Relaxed structures from a DFT study of F on C's site at the Si core of the basal 90° Shockley partial in SiC (P63mc)

They can include metastable forms and reference structures, such as a clean host or a free molecule. Learned potentials proposed many of the starting structures, and made any amorphous part.

The host after the guest has left (448 C and 448 Si atoms), relaxed in r2SCAN:
896
Lattice="19.5304 -20.1947 -1.4829 17.7455 20.1947 1.5496 0 0 12.3107" pbc="T T T"
C 7.014 -2.978 -0.082
Si 5.336 -2.252 -0.099
C 19.099 -17.97 -0.02
Si 20.897 -17.344 -0.025
C 15.684 -15.43 0.003
C 20.98 -15.449 -0.003
Si 17.457 -14.803 0.003
Si 22.773 -14.825 0.001
C 17.497 -12.909 0.02
C 22.814 -12.918 0.025
Si 15.732 -12.281 0.022
Si 21.041 -12.282 0.024
Si 26.388 -12.315 0.047
C 10.428 -10.419 0.031
C 15.736 -10.4 0.037
C 21.056 -10.384 0.04
Si 13.963 -9.784 0.038
Si 19.276 -9.756 0.042
Si 24.623 -9.743 0.048
C 8.65 -7.952 0.009
Si 10.423 -7.359 0.041
C 31.827 -5.331 0.034
Si 6.938 -4.852 -0.03
Si 28.246 -4.648 0.045
C 28.317 -2.753 0.027
C 33.749 -2.818 0.008
Si 31.981 -2.164 0
C 26.401 -10.397 0.052
C 13.945 -7.904 0.054
C 19.259 -7.858 0.058
C 24.626 -7.824 0.059
C 29.982 -7.839 0.053
Si 15.7 -7.26 0.06
Si 21.032 -7.22 0.06
Si 26.412 -7.181 0.062
C 10.416 -5.509 0.063
C 15.65 -5.375 0.081
C 20.983 -5.327 0.075
C 26.419 -5.262 0.074
Si 12.143 -4.821 0.084
Si 17.398 -4.725 0.082
Si 22.754 -4.673 0.079
C 12.086 -2.936 0.129
C 17.282 -2.832 0.101
C 22.636 -2.78 0.099
Si 15.484 -2.218 0.116
Si 20.801 -2.173 0.096
Si 26.522 -2.092 0.124
C 15.252 -0.334 0.143
C 20.56 -0.291 0.112
Si 18.757 0.33 0.114
Si 10.323 -2.409 0.156
C 27.034 -0.242 0.233
Si 13.424 0.277 0.193
C 9.897 -0.575 0.451
C 8.31 -0.559 1.102
Si 7.893 -2.391 1.443
C 2.931 -0.316 1.421
C 29.708 -0.241 1.447
Si 4.758 0.294 1.371
C 4.935 2.185 1.435
Si 6.775 2.768 1.441
Si 18.243 -17.332 1.523
C 23.654 -15.469 1.536
C 18.325 -15.44 1.539
Si 14.833 -14.775 1.546
Si 20.107 -14.81 1.54
Si 7.77 -7.349 1.542
C 7.783 -5.494 1.524
C 4.44 -2.873 1.452
Si 2.716 -2.212 1.458
Si 34.679 -2.189 1.543
C 34.88 -0.294 1.512
Si 36.683 0.333 1.516
Si 31.451 0.368 1.5
C 31.584 2.262 1.537
Si 33.356 2.877 1.536
C 6.817 4.676 1.496
Si 10.434 10.429 1.545
C 15.803 12.308 1.535
C 21.102 12.288 1.538
Si 17.587 12.933 1.532
Si 22.874 12.89 1.539
Si 12.25 12.963 1.532
C 17.65 14.825 1.513
C 22.912 14.766 1.515
Si 14.11 15.479 1.512
Si 19.439 15.454 1.507
C 19.559 17.351 1.477
Si 17.815 17.996 1.481
C 14.857 -12.894 1.561
C 20.15 -12.91 1.559
C 25.487 -12.944 1.578
Si 13.089 -12.277 1.563
Si 18.382 -12.281 1.562
Si 23.712 -12.291 1.569
C 13.088 -10.41 1.575
C 18.391 -10.391 1.578
C 23.728 -10.384 1.583
Si 11.313 -9.81 1.573
Si 16.615 -9.765 1.58
Si 27.294 -9.75 1.595
Si 21.948 -9.746 1.582
C 11.305 -7.948 1.581
C 16.594 -7.875 1.596
C 21.941 -7.838 1.596
C 27.305 -7.823 1.6
Si 13.057 -7.301 1.595
Si 18.358 -7.239 1.599
Si 23.722 -7.193 1.598
Si 29.096 -7.194 1.6
C 13.023 -5.427 1.619
C 18.304 -5.351 1.616
C 23.695 -5.285 1.608
C 29.125 -5.277 1.598
Si 9.546 -4.918 1.603
Si 14.757 -4.753 1.624
Si 20.064 -4.705 1.617
Si 30.953 -4.686 1.58
Si 25.485 -4.616 1.604
C 19.943 -2.813 1.631
C 31.051 -2.791 1.563
C 25.44 -2.683 1.607
Si 18.131 -2.198 1.639
Si 23.552 -2.118 1.601
Si 29.28 -2.1 1.551
C 23.318 -0.234 1.598
Si 21.449 0.36 1.625
C 10.506 2.084 1.648
C 15.931 2.203 1.642
C 21.231 2.245 1.628
C 26.407 2.373 1.648
Si 12.299 2.768 1.644
Si 17.691 2.842 1.628
Si 22.95 2.925 1.64
Si 28.152 3.007 1.566
C 12.233 4.67 1.601
C 17.607 4.73 1.604
C 22.903 4.797 1.617
C 28.169 4.857 1.564
Si 8.624 5.286 1.561
Si 14.016 5.33 1.599
Si 19.37 5.373 1.601
Si 24.652 5.445 1.608
Si 29.939 5.44 1.562
C 8.635 7.217 1.555
C 13.99 7.237 1.577
C 19.335 7.265 1.582
C 24.638 7.311 1.586
C 29.949 7.311 1.573
Si 12.203 7.86 1.569
Si 17.555 7.883 1.577
Si 22.863 7.904 1.583
Si 28.177 7.917 1.574
C 12.209 9.772 1.552
C 17.55 9.773 1.558
C 22.855 9.774 1.566
Si 15.777 10.407 1.553
Si 21.088 10.403 1.558
Si 26.398 10.38 1.571
C 9.56 -3.088 1.666
C 14.654 -2.861 1.653
Si 12.87 -2.262 1.677
C 17.915 -0.314 1.653
Si 16.102 0.31 1.672
C 12.575 -0.379 1.758
Si 10.703 0.184 1.89
Si 26.782 0.561 1.927
Si 7.491 0.207 2.75
C 5.619 -0.358 2.881
Si 28.902 0.565 2.916
Si 6.938 -4.851 3.048
C 7.014 -2.978 2.996
Si 5.336 -2.252 2.979
C 32.275 -0.275 3.039
Si 2.072 0.323 2.97
C 7.682 2.105 2.97
C 2.237 2.215 2.992
Si 4.052 2.828 2.983
Si 5.927 5.333 3.037
Si 22.074 15.425 3.045
Si 16.786 15.464 3.049
C 16.904 17.362 3.026
C 19.101 -17.969 3.061
Si 20.898 -17.343 3.054
C 15.688 -15.425 3.081
C 20.981 -15.449 3.075
Si 17.461 -14.801 3.082
Si 22.773 -14.824 3.079
C 17.499 -12.907 3.099
C 22.814 -12.918 3.102
Si 15.735 -12.276 3.102
Si 21.041 -12.282 3.102
Si 26.388 -12.314 3.125
C 10.428 -10.418 3.11
C 15.737 -10.397 3.117
C 21.055 -10.385 3.117
C 26.4 -10.396 3.13
Si 13.963 -9.782 3.117
Si 19.276 -9.755 3.12
Si 24.622 -9.743 3.125
C 8.65 -7.951 3.087
C 13.945 -7.903 3.132
C 19.259 -7.857 3.135
C 24.624 -7.823 3.136
C 29.984 -7.841 3.139
Si 10.423 -7.359 3.119
Si 15.7 -7.26 3.138
Si 21.033 -7.22 3.137
Si 26.408 -7.172 3.137
C 10.416 -5.509 3.141
C 20.987 -5.325 3.149
C 31.831 -5.332 3.122
C 26.398 -5.244 3.147
Si 22.761 -4.671 3.146
Si 28.202 -4.588 3.122
C 22.663 -2.769 3.147
C 33.76 -2.821 3.092
C 28.203 -2.614 3.098
Si 31.999 -2.162 3.088
Si 34.054 0.344 3.059
C 34.206 2.237 3.073
C 29.029 2.418 3.088
Si 9.541 2.691 3.139
Si 30.778 2.952 3.081
C 9.524 4.625 3.118
C 14.93 4.71 3.143
C 20.266 4.747 3.144
C 25.538 4.835 3.144
C 30.816 4.822 3.095
Si 11.317 5.294 3.131
Si 16.703 5.356 3.138
Si 22.017 5.402 3.148
Si 27.294 5.464 3.11
C 11.309 7.217 3.11
C 16.668 7.254 3.118
C 21.988 7.283 3.127
C 27.291 7.325 3.112
Si 9.53 7.862 3.095
Si 14.882 7.871 3.113
Si 20.214 7.893 3.119
Si 25.517 7.917 3.121
C 9.539 9.783 3.085
C 14.883 9.77 3.095
C 20.206 9.775 3.1
C 25.511 9.776 3.112
Si 13.107 10.411 3.089
Si 18.437 10.407 3.094
Si 23.738 10.391 3.102
C 13.133 12.321 3.075
C 18.46 12.302 3.074
C 23.742 12.263 3.083
Si 14.925 12.941 3.071
Si 20.236 12.922 3.072
C 14.985 14.836 3.055
C 20.293 14.81 3.05
C 15.65 -5.376 3.158
Si 12.143 -4.821 3.162
Si 17.399 -4.726 3.159
C 12.086 -2.936 3.207
C 17.281 -2.834 3.176
Si 10.323 -2.409 3.233
Si 15.484 -2.22 3.192
Si 20.818 -2.176 3.16
Si 26.259 -2.071 3.197
C 15.251 -0.335 3.218
C 20.607 -0.293 3.166
Si 18.779 0.329 3.177
Si 24.079 0.39 3.2
C 13.24 2.169 3.194
C 18.597 2.22 3.169
C 23.854 2.278 3.167
Si 15.012 2.818 3.175
Si 20.344 2.86 3.165
Si 25.558 2.974 3.18
C 25.871 -0.224 3.334
Si 13.424 0.277 3.269
C 9.896 -0.575 3.528
C 8.309 -0.559 4.18
Si 4.758 0.294 4.449
C 4.44 -2.873 4.53
Si 7.893 -2.391 4.521
Si 2.716 -2.212 4.537
C 2.93 -0.316 4.5
C 29.654 -0.199 4.466
C 4.935 2.185 4.513
Si 6.774 2.768 4.519
C 18.006 19.893 4.538
Si 18.241 -17.333 4.603
C 23.653 -15.469 4.614
C 18.325 -15.441 4.618
Si 14.828 -14.78 4.623
Si 20.107 -14.81 4.618
C 14.854 -12.897 4.638
C 20.15 -12.91 4.637
Si 13.089 -12.276 4.642
Si 18.382 -12.281 4.64
Si 23.712 -12.292 4.647
Si 7.77 -7.349 4.62
C 7.783 -5.494 4.602
C 31.017 -2.768 4.63
Si 34.683 -2.189 4.624
Si 29.23 -2.056 4.608
C 34.891 -0.294 4.602
Si 36.688 0.333 4.6
Si 31.435 0.381 4.556
C 31.591 2.272 4.612
Si 33.362 2.881 4.616
Si 28.165 3.024 4.633
C 6.817 4.676 4.574
C 28.173 4.87 4.641
Si 8.623 5.286 4.639
Si 29.945 5.449 4.637
C 8.634 7.217 4.633
Si 12.203 7.86 4.647
C 12.209 9.771 4.631
C 17.55 9.773 4.636
C 22.856 9.773 4.644
Si 10.434 10.429 4.626
Si 15.777 10.406 4.631
Si 21.089 10.402 4.636
Si 26.398 10.381 4.65
C 15.804 12.308 4.613
C 21.102 12.288 4.615
Si 17.588 12.933 4.61
Si 22.874 12.89 4.617
Si 12.252 12.963 4.615
C 17.65 14.825 4.591
C 22.912 14.766 4.593
Si 14.114 15.477 4.594
Si 19.44 15.454 4.585
C 19.559 17.351 4.555
Si 17.816 17.996 4.56
C 25.487 -12.944 4.656
C 13.088 -10.41 4.654
C 18.39 -10.392 4.656
C 23.727 -10.385 4.66
Si 11.313 -9.811 4.652
Si 16.615 -9.765 4.659
Si 21.945 -9.749 4.66
Si 27.293 -9.747 4.671
C 11.304 -7.949 4.659
C 16.593 -7.875 4.675
C 21.935 -7.844 4.674
C 27.302 -7.816 4.676
Si 13.057 -7.301 4.673
Si 18.358 -7.24 4.677
Si 23.714 -7.201 4.676
Si 29.089 -7.177 4.671
C 13.024 -5.427 4.696
C 18.305 -5.351 4.692
C 23.677 -5.299 4.687
C 29.107 -5.243 4.664
Si 9.546 -4.918 4.681
Si 14.757 -4.754 4.702
Si 20.066 -4.707 4.691
Si 30.938 -4.668 4.653
Si 25.459 -4.639 4.698
C 9.56 -3.088 4.744
C 14.654 -2.861 4.73
C 19.95 -2.813 4.699
C 25.369 -2.739 4.727
Si 18.134 -2.199 4.71
Si 23.505 -2.143 4.709
C 17.923 -0.314 4.717
C 23.236 -0.264 4.731
Si 16.105 0.309 4.742
Si 21.427 0.348 4.718
C 10.505 2.083 4.725
C 15.931 2.202 4.717
C 21.24 2.238 4.704
C 26.425 2.389 4.72
Si 12.298 2.768 4.721
Si 17.691 2.84 4.703
Si 22.976 2.886 4.706
C 12.232 4.67 4.679
C 17.606 4.729 4.681
C 22.912 4.77 4.684
Si 14.015 5.33 4.676
Si 19.369 5.372 4.677
Si 24.656 5.436 4.68
C 13.99 7.237 4.655
C 19.334 7.264 4.659
C 24.638 7.305 4.662
C 29.951 7.318 4.65
Si 17.554 7.883 4.654
Si 22.865 7.903 4.66
Si 28.177 7.918 4.653
Si 12.87 -2.262 4.754
C 12.574 -0.38 4.835
Si 10.703 0.184 4.967
Si 26.631 0.544 4.95
Si 7.492 0.207 5.828
Si 28.829 0.543 5.94
C 5.62 -0.359 5.959
C 7.682 2.105 6.048
C 19.096 -17.97 6.14
Si 20.896 -17.344 6.133
Si 6.938 -4.852 6.126
C 7.014 -2.978 6.074
Si 5.336 -2.252 6.057
C 32.241 -0.268 6.111
Si 2.072 0.323 6.051
Si 34.037 0.346 6.135
C 2.237 2.215 6.071
Si 4.052 2.828 6.061
Si 5.927 5.333 6.115
C 14.987 14.836 6.135
C 20.293 14.81 6.128
Si 22.074 15.425 6.123
Si 16.787 15.464 6.128
C 16.906 17.361 6.107
C 15.681 -15.429 6.159
C 20.979 -15.45 6.154
Si 17.456 -14.803 6.16
Si 22.773 -14.825 6.157
C 17.496 -12.909 6.176
C 22.813 -12.919 6.18
Si 15.732 -12.28 6.18
Si 21.04 -12.284 6.18
Si 26.388 -12.314 6.202
C 10.428 -10.422 6.188
C 15.736 -10.4 6.195
C 21.054 -10.387 6.196
C 26.4 -10.394 6.207
Si 13.963 -9.784 6.197
Si 19.274 -9.758 6.198
Si 24.621 -9.743 6.203
C 8.651 -7.953 6.165
C 13.945 -7.904 6.21
C 19.256 -7.86 6.213
C 24.62 -7.825 6.214
C 29.979 -7.831 6.21
Si 10.423 -7.359 6.197
Si 15.701 -7.26 6.216
Si 21.028 -7.225 6.215
Si 26.405 -7.175 6.218
C 10.416 -5.51 6.219
C 15.651 -5.376 6.236
C 20.977 -5.333 6.229
C 26.392 -5.254 6.23
C 31.823 -5.324 6.193
Si 12.143 -4.821 6.239
Si 17.4 -4.726 6.235
Si 22.747 -4.685 6.23
Si 28.189 -4.579 6.197
C 22.629 -2.791 6.242
C 33.745 -2.816 6.166
C 28.178 -2.605 6.172
Si 20.798 -2.18 6.244
Si 31.977 -2.156 6.159
C 20.564 -0.298 6.245
C 18.593 2.219 6.243
C 34.202 2.237 6.154
C 28.998 2.391 6.156
Si 9.541 2.691 6.216
Si 20.343 2.859 6.236
Si 30.76 2.938 6.154
C 9.524 4.625 6.196
C 14.929 4.71 6.22
C 20.265 4.745 6.218
C 25.537 4.833 6.221
C 30.806 4.811 6.171
Si 11.316 5.294 6.209
Si 16.701 5.356 6.215
Si 22.02 5.391 6.216
Si 27.293 5.464 6.188
C 11.308 7.217 6.188
C 16.667 7.254 6.195
C 21.99 7.275 6.199
C 27.291 7.324 6.192
Si 9.529 7.862 6.173
Si 14.882 7.871 6.191
Si 20.215 7.89 6.194
Si 25.517 7.913 6.198
C 9.537 9.784 6.163
C 14.884 9.77 6.173
C 20.207 9.773 6.177
C 25.511 9.774 6.189
Si 13.107 10.411 6.168
Si 18.438 10.406 6.172
Si 23.739 10.391 6.18
C 13.134 12.321 6.155
C 18.461 12.302 6.152
C 23.742 12.263 6.161
Si 14.926 12.94 6.151
Si 20.237 12.922 6.15
C 12.087 -2.936 6.284
C 17.285 -2.833 6.251
Si 10.323 -2.409 6.311
Si 15.485 -2.219 6.268
Si 26.23 -2.071 6.28
C 15.251 -0.334 6.291
Si 13.424 0.277 6.344
Si 18.76 0.327 6.254
Si 24.035 0.378 6.302
C 13.239 2.169 6.271
C 23.853 2.268 6.251
Si 15.011 2.818 6.251
Si 25.559 2.971 6.255
C 25.827 -0.216 6.443
C 9.897 -0.575 6.606
C 8.31 -0.559 7.257
C 29.598 -0.201 7.528
Si 4.759 0.294 7.527
C 4.441 -2.874 7.608
Si 7.893 -2.391 7.599
Si 2.717 -2.212 7.614
C 2.932 -0.316 7.578
Si 31.39 0.379 7.628
C 4.935 2.185 7.591
Si 6.775 2.768 7.596
C 19.56 17.351 7.634
Si 17.817 17.996 7.639
C 18.006 19.893 7.621
Si 18.233 -17.336 7.681
C 23.653 -15.47 7.691
C 18.32 -15.443 7.696
Si 14.819 -14.787 7.701
Si 20.104 -14.812 7.696
C 14.851 -12.903 7.716
C 20.148 -12.912 7.716
C 25.487 -12.944 7.733
Si 13.085 -12.284 7.721
Si 18.38 -12.284 7.719
Si 23.712 -12.292 7.724
C 13.086 -10.415 7.732
C 18.39 -10.394 7.734
C 23.727 -10.385 7.738
Si 11.313 -9.812 7.729
Si 16.614 -9.767 7.737
Si 21.945 -9.75 7.738
Si 27.293 -9.747 7.75
C 11.305 -7.949 7.736
Si 7.77 -7.35 7.697
Si 29.087 -7.177 7.747
C 7.783 -5.495 7.679
C 29.101 -5.243 7.737
Si 30.933 -4.667 7.728
C 31.004 -2.767 7.704
Si 34.674 -2.188 7.699
Si 29.211 -2.06 7.681
C 34.868 -0.293 7.682
Si 36.677 0.333 7.679
C 31.572 2.267 7.688
Si 33.348 2.877 7.693
Si 28.149 3.009 7.713
C 6.817 4.676 7.652
C 28.168 4.858 7.719
Si 8.623 5.286 7.717
Si 29.938 5.441 7.715
C 8.634 7.217 7.711
C 13.989 7.238 7.732
C 19.334 7.265 7.735
C 24.638 7.302 7.74
C 29.949 7.311 7.727
Si 12.202 7.861 7.725
Si 17.554 7.883 7.731
Si 22.865 7.902 7.734
Si 28.176 7.913 7.733
C 12.208 9.773 7.708
C 17.55 9.773 7.713
C 22.857 9.772 7.72
Si 10.432 10.433 7.701
Si 15.777 10.406 7.709
Si 21.089 10.402 7.713
Si 26.398 10.379 7.727
C 15.805 12.308 7.691
C 21.102 12.287 7.693
Si 17.588 12.933 7.688
Si 22.874 12.89 7.694
Si 12.249 12.968 7.689
C 17.651 14.825 7.67
C 22.912 14.766 7.671
Si 14.108 15.481 7.669
Si 19.44 15.454 7.663
C 16.593 -7.876 7.753
C 21.933 -7.845 7.752
C 27.3 -7.817 7.756
Si 13.057 -7.301 7.751
Si 18.357 -7.24 7.755
Si 23.712 -7.203 7.755
C 13.024 -5.427 7.774
C 18.302 -5.352 7.772
C 23.672 -5.304 7.769
Si 9.546 -4.918 7.759
Si 14.758 -4.753 7.78
Si 20.062 -4.708 7.772
Si 25.453 -4.642 7.779
C 9.56 -3.088 7.822
C 14.656 -2.86 7.807
C 19.941 -2.816 7.784
C 25.352 -2.743 7.811
Si 12.871 -2.262 7.832
Si 18.128 -2.197 7.791
Si 23.484 -2.15 7.79
C 17.903 -0.314 7.794
C 23.168 -0.276 7.799
Si 16.096 0.309 7.819
Si 21.379 0.346 7.79
C 10.506 2.083 7.803
C 15.927 2.203 7.793
C 21.227 2.239 7.778
C 26.407 2.39 7.803
Si 12.299 2.767 7.798
Si 17.686 2.842 7.778
Si 22.964 2.888 7.779
C 12.232 4.67 7.757
C 17.605 4.73 7.756
C 22.907 4.771 7.758
Si 14.016 5.33 7.754
Si 19.367 5.373 7.752
Si 24.653 5.432 7.757
C 12.577 -0.379 7.912
Si 10.704 0.184 8.045
Si 26.576 0.545 8.058
Si 7.492 0.207 8.905
C 5.621 -0.359 9.037
Si 28.764 0.523 9.024
Si 5.336 -2.252 9.134
Si 2.072 0.322 9.126
C 7.682 2.105 9.125
C 2.237 2.214 9.148
Si 4.052 2.827 9.138
C 19.097 -17.971 9.214
Si 20.896 -17.345 9.208
C 20.979 -15.45 9.23
C 15.674 -15.435 9.237
Si 17.452 -14.807 9.238
Si 22.773 -14.825 9.234
C 8.651 -7.953 9.242
Si 6.939 -4.852 9.203
C 7.014 -2.979 9.151
C 33.741 -2.813 9.24
Si 31.97 -2.16 9.232
C 32.19 -0.269 9.195
Si 34.01 0.345 9.216
C 34.188 2.234 9.232
C 28.98 2.366 9.234
Si 30.74 2.926 9.232
C 30.797 4.8 9.25
Si 5.927 5.333 9.192
Si 9.529 7.862 9.25
C 9.537 9.784 9.238
C 14.883 9.77 9.25
Si 13.107 10.412 9.244
Si 18.437 10.407 9.249
C 13.134 12.322 9.229
C 18.46 12.302 9.23
C 23.742 12.261 9.238
Si 14.925 12.942 9.226
Si 20.237 12.921 9.228
C 14.984 14.838 9.21
C 20.294 14.81 9.206
Si 22.074 15.424 9.201
Si 16.785 15.465 9.204
C 16.9 17.364 9.182
C 17.494 -12.912 9.255
C 22.813 -12.919 9.258
Si 15.729 -12.284 9.258
Si 21.04 -12.283 9.258
Si 26.388 -12.315 9.279
C 10.428 -10.422 9.264
C 15.735 -10.402 9.273
C 21.055 -10.386 9.274
C 26.4 -10.397 9.284
Si 13.963 -9.785 9.273
Si 19.275 -9.757 9.276
Si 24.622 -9.744 9.281
C 13.945 -7.904 9.288
C 19.257 -7.859 9.291
C 24.621 -7.825 9.292
C 29.983 -7.841 9.28
Si 10.423 -7.359 9.274
Si 15.7 -7.26 9.294
Si 21.03 -7.223 9.294
Si 26.405 -7.174 9.299
C 10.416 -5.51 9.296
C 15.65 -5.375 9.314
C 20.98 -5.33 9.309
C 31.825 -5.327 9.265
C 26.39 -5.248 9.313
Si 12.143 -4.821 9.317
Si 17.399 -4.725 9.315
Si 22.751 -4.68 9.314
Si 28.188 -4.587 9.275
C 17.282 -2.832 9.332
C 22.636 -2.786 9.336
C 28.173 -2.614 9.251
Si 15.484 -2.218 9.348
Si 20.793 -2.175 9.327
C 20.524 -0.296 9.318
Si 18.738 0.328 9.33
Si 23.942 0.37 9.348
C 13.239 2.169 9.349
C 18.583 2.221 9.319
C 23.826 2.271 9.328
Si 9.541 2.691 9.294
Si 15.011 2.818 9.33
Si 20.33 2.863 9.31
Si 25.538 2.967 9.336
C 9.524 4.625 9.274
C 14.93 4.71 9.298
C 20.261 4.749 9.293
C 25.529 4.828 9.303
Si 11.317 5.294 9.287
Si 16.702 5.356 9.293
Si 22.013 5.404 9.287
Si 27.291 5.444 9.272
C 11.309 7.217 9.265
C 16.668 7.254 9.273
C 21.987 7.284 9.273
C 27.291 7.311 9.272
Si 14.882 7.871 9.268
Si 20.213 7.893 9.271
Si 25.518 7.91 9.276
C 20.206 9.774 9.255
C 25.512 9.771 9.266
Si 23.739 10.388 9.257
C 12.087 -2.935 9.362
Si 10.323 -2.409 9.389
Si 26.213 -2.063 9.357
C 15.252 -0.333 9.373
Si 13.424 0.277 9.424
C 25.722 -0.228 9.511
C 9.898 -0.575 9.684
C 8.31 -0.559 10.335
Si 4.759 0.294 10.604
C 4.44 -2.874 10.685
Si 7.893 -2.391 10.676
Si 2.717 -2.212 10.691
C 2.932 -0.317 10.654
C 34.874 -0.295 10.746
C 29.474 -0.21 10.656
Si 36.679 0.332 10.75
Si 31.341 0.378 10.723
C 4.935 2.185 10.668
Si 6.775 2.768 10.674
C 6.817 4.676 10.729
C 17.65 14.825 10.746
C 22.912 14.766 10.748
Si 14.107 15.481 10.744
Si 19.44 15.454 10.74
C 19.559 17.351 10.71
Si 17.815 17.996 10.715
C 18.006 19.892 10.694
Si 18.237 -17.335 10.755
C 23.653 -15.47 10.769
C 18.322 -15.443 10.772
Si 14.814 -14.796 10.78
Si 20.105 -14.811 10.773
C 14.847 -12.908 10.794
C 20.149 -12.911 10.793
C 25.487 -12.944 10.811
Si 13.084 -12.283 10.795
Si 18.38 -12.283 10.795
Si 23.712 -12.292 10.802
C 13.086 -10.414 10.807
C 18.39 -10.393 10.811
C 23.728 -10.385 10.816
Si 11.313 -9.811 10.805
Si 16.615 -9.766 10.813
Si 27.294 -9.751 10.826
Si 21.947 -9.747 10.816
C 11.305 -7.949 10.814
C 16.593 -7.875 10.83
C 21.939 -7.839 10.83
C 27.304 -7.825 10.83
Si 7.77 -7.35 10.775
Si 13.057 -7.301 10.828
Si 18.358 -7.239 10.833
Si 23.72 -7.195 10.834
Si 29.094 -7.194 10.816
C 7.783 -5.494 10.757
C 18.303 -5.35 10.85
C 29.118 -5.277 10.799
Si 9.546 -4.918 10.836
Si 30.94 -4.677 10.801
C 31.018 -2.772 10.775
Si 34.675 -2.189 10.774
Si 29.224 -2.101 10.76
C 31.553 2.259 10.769
Si 22.932 2.93 10.843
Si 28.128 2.94 10.805
Si 33.337 2.871 10.773
C 12.233 4.67 10.834
C 17.606 4.73 10.836
C 22.895 4.799 10.827
C 28.158 4.813 10.805
Si 8.624 5.286 10.794
Si 14.016 5.33 10.832
Si 19.369 5.374 10.832
Si 24.649 5.439 10.836
Si 29.926 5.42 10.795
C 8.634 7.217 10.788
C 13.99 7.237 10.81
C 19.335 7.265 10.814
C 24.637 7.307 10.818
C 29.944 7.298 10.806
Si 12.203 7.86 10.802
Si 17.555 7.883 10.809
Si 22.863 7.902 10.813
Si 28.176 7.913 10.809
C 12.209 9.771 10.784
C 17.55 9.773 10.791
C 22.856 9.773 10.798
Si 10.434 10.429 10.775
Si 15.777 10.407 10.786
Si 21.088 10.402 10.791
Si 26.398 10.378 10.804
C 15.804 12.308 10.768
C 21.102 12.288 10.771
Si 17.588 12.933 10.765
Si 22.874 12.889 10.772
Si 12.249 12.965 10.764
C 13.024 -5.426 10.852
C 23.688 -5.287 10.85
Si 14.757 -4.753 10.857
Si 20.063 -4.705 10.851
Si 25.476 -4.618 10.873
C 9.561 -3.088 10.899
C 14.655 -2.86 10.886
C 19.941 -2.811 10.868
C 25.415 -2.685 10.937
Si 12.87 -2.261 10.91
Si 18.128 -2.196 10.873
Si 23.492 -2.122 10.884
C 17.911 -0.311 10.885
C 23.08 -0.268 10.854
Si 16.099 0.31 10.904
Si 21.339 0.349 10.858
C 10.506 2.084 10.88
C 15.928 2.203 10.874
C 21.21 2.245 10.85
C 26.377 2.352 10.889
Si 12.299 2.768 10.876
Si 17.688 2.842 10.86
C 12.576 -0.379 10.991
Si 10.704 0.184 11.123
Si 26.023 0.541 11.209
Si 7.492 0.207 11.983
C 5.62 -0.359 12.114
C 32.225 -0.273 12.25
Si 2.072 0.322 12.202
C 7.682 2.105 12.203
C 2.237 2.214 12.224
Si 4.052 2.827 12.215
Si 34.028 0.343 12.279
Si 28.795 0.398 12.28
Si 23.951 0.533 12.288
C 34.196 2.233 12.304
C 28.952 2.29 12.337
Si 30.724 2.897 12.32
C 30.786 4.781 12.332
Si 5.927 5.333 12.269
Si 27.293 5.456 12.343
C 11.309 7.217 12.343
C 27.292 7.319 12.345
Si 9.53 7.862 12.328
Si 14.883 7.871 12.346
C 9.539 9.783 12.316
C 14.883 9.77 12.328
C 20.206 9.774 12.333
C 25.511 9.774 12.344
Si 13.107 10.411 12.321
Si 18.437 10.407 12.327
Si 23.738 10.389 12.335
C 13.133 12.321 12.305
C 18.46 12.302 12.307
C 23.742 12.262 12.316
Si 14.925 12.941 12.303
Si 20.237 12.922 12.305
C 14.984 14.838 12.286
C 20.293 14.81 12.283
Si 22.074 15.424 12.278
Si 16.784 15.465 12.281
C 16.901 17.363 12.258
C 13.24 2.169 12.428
C 18.59 2.222 12.403
C 23.779 2.386 12.397
Si 9.541 2.691 12.372
Si 15.012 2.818 12.409
Si 20.338 2.864 12.394
Si 25.531 2.992 12.42
C 9.524 4.625 12.351
C 14.93 4.71 12.377
C 20.264 4.749 12.376
C 25.532 4.846 12.383
Si 11.317 5.294 12.364
Si 16.703 5.356 12.372
Si 22.016 5.402 12.375
C 16.669 7.254 12.351
C 21.989 7.283 12.356
Si 20.214 7.892 12.351
Si 25.517 7.914 12.353
C 18.006 19.892 13.769
